| Crystal | Case | Functional | Remark | Smallest bonded B–Cl distance [Å] | Longest B–Cl bond length [Å] | Length of the B-Ge bond to the substrate [Å] | Vertical offset Δz from the highest non-H atom of the pre-adsorption surface [Å] |
|---|---|---|---|---|---|---|---|
| bare Ge(100) in the p(2×2) buckled-dimer reconstruction | B atom (bonded to 3 Cl, and to Ge of the surface) of intact adsorbed BCl3, coverage 0.78 per nm² | r2SCAN+rVV10 | partly dissociated, with a bond stretched by over 18%; at best metastable, as a reacted form is lower | 1.79 | 2.13 | 2.11 | 1.4 |